Calculated properties

With optB88-vdW//rev-vdW-DF2, we obtain for the reaction Ni(EtCp)2(g) + 39/5 H2(g) → Ni(s) + 28/5 C2H4(g) + 14/5 CH4(g) (remark: this method missed its lab check, putting depositions too far uphill) an electronic reaction energy of -2.09 eV, a reaction free energy with each gas at 1 bar (200 °C) of -1.84 eV, a reaction free energy with each gas at 1 bar (300 °C) of -1.99 eV and a reaction free energy with each gas at 1 bar (400 °C) of -2.10 eV.